Calculated properties

compound & space group & system & functional & remark & result \\
\hline
monoclinic Zr2Sn3Se10 & #12 & - & LDA (VWN) & - & conduction-band effective mass 0.72 mₑ \\
MgH6Cu3O6Cl2 & P-3m1 & F substituting for O, 1 in 18 & r2SCAN & - & total spin magnetic moment of the cell 8 μB; highest spin moment of any atom 0.701 μB \\
tetragonal Ti3Nb2Ru5 (110) & #123 & 4.3 Å thin film & HSE06 & doubtful & DOS near EF (about ±0.2 eV) 0.465 states/eV per atom \\
orthorhombic BaMgY2O5 (100) & #71 & 7.5 Å thin film & vdW-DF-cx & - & EA 1.03 eV \\
tetragonal FrLiWO4 & #82 & neutral antisite Li on the W sublattice (LiW), 28-atom host supercell & LAK & doubtful: the cell's symmetry or starting geometry may have kept it from a lower structure & total spin magnetic moment of the cell 5 μB; highest spin moment of any atom 1.071 μB \\
monoclinic CoIrPt4Al8 & #12 & - & MACE-MPA-0 (machine-learned potential) & - & V/N 15.2 Å^3/atom \\
tetragonal LaRu2Ga2B & #123 & neutral Ga-site vacancy (VGa), 24-atom host supercell & r2SCAN+D3(BJ) & - & DOS near EF (about ±0.4 eV) 0.424 states/eV per atom \\
monoclinic In2Ga2PAs3 & #5 & Te substituting for As (TeAs) (site 1 of 2), 1 in every 12 substituted & HSE06 & doubtful: the k-mesh, or the interpolation on it, may be too coarse & calculated largest Eg near the Fermi energy 0.830 eV \\